Boltzmann equation in r²SCAN+rVV10 run on monoclinic Br2ClSi (C2/m) (remark: relaxed again to an a axis 10% shorter than its try's) finished: mean width of the phonons, as a share of their frequency, at 300 K by the Boltzmann equation in r2SCAN = 12.65 %
r²SCAN, from the optical spectrum run on cubic Ba3O12Ta4 (Im-3m) finished: plasma energy of the free electrons = 3.70 eV
AMSET without the carriers' screening of phonons (r²SCAN's bands fitted to HSE06's, with spin-orbit coupling) run on Cu2Al2Te3S (C2) finished: Seebeck coefficient with 10¹⁹ electrons per cm³ at 900 K by AMSET = -302 μV/K, rate at which polar phonons scatter electrons in the pure crystal at 900 K = 63.2 per ps, share of polar phonons in the pure crystal's scattering of electrons at 900 K = 94 %
r2SCAN run on Na2O (Fm-3m) finished: formation energy = -1.36 eV/atom [experimental value: formation enthalpy = -1.431 eV/atom (298.15 K)]
r²SCAN+rVV10 run on monoclinic BiO6ScSr2 (P21/c) finished: lattice thermal conductivity along a at 300 K by the Boltzmann equation in r2SCAN = 3.77 W/(m K), lattice thermal conductivity along b at 300 K by the Boltzmann equation in r2SCAN = 3.66 W/(m K), lattice thermal conductivity along c at 300 K by the Boltzmann equation in r2SCAN = 3.92 W/(m K), free path beyond which half of the heat is carried at 300 K by the Boltzmann equation in r2SCAN = 49.5 nm, mean lattice thermal conductivity with one isotope of each element at 300 K by the Boltzmann equation in r2SCAN = 3.83 W/(m K), share of the heat-carrying phonons' scattering that is by four-phonon collisions at 300 K by the Boltzmann equation in r2SCAN = 8.4 %
r2SCAN run on triclinic AgCd3InS5 (P1) finished: formation energy = -0.71 eV/atom
HSE06 run on tetragonal Al2GeMgN4 (I-42m) finished: theoretical band gap = 4.71 eV
DD-RSH-CAM with spin-orbit coupling run on orthorhombic As3KSi3 (Pbam) finished: theoretical band gap = 2.22 eV
r2SCAN run on (103) orthorhombic NbSiZr surface (Pnma) finished: work function = 4.00 eV
PBEsol run on Ti3Ge (P63/mmc) finished: volume = 15.5 Å³/atom
r2SCAN run on monoclinic Ca2O8Pd3 (C2/m) finished: static dielectric constant = 10.6
r2SCAN run on KNaNb2O6 (Pm) finished: theoretical band gap = 2.41 eV
r2SCAN run on rhombohedral CuPSSi (R3m) finished: electron-phonon coupling λ with 0.1 holes per atom in r2SCAN = 0.14, logarithmic mean energy of the phonons that couple with 0.1 holes per atom in r2SCAN = 17.5 meV, superconducting temperature by anisotropic theory with 0.1 holes per atom in r2SCAN = 0.0 K, superconducting temperature with 0.1 holes per atom in r2SCAN = 0.0 K
perturbation theory (r²SCAN) run on tetragonal S4SiZn2 (I-4), temperature: 600, bands: hse06, carriers: holes, doping: 19 finished: electronic permittivity, as AMSET was given it = 5.3
r²SCAN with the coupling to phonons run on CaCo2Si2 (I4/mmm) finished: Sommerfeld coefficient γ in r2SCAN, with any correction for spin-orbit coupling = 4.32 mJ/(mol K²)
HSE06 run on orthorhombic Bi2O5Ti (Cmc21) finished: theoretical least direct gap = 3.92 eV, theoretical band gap with spin-orbit coupling = 3.60 eV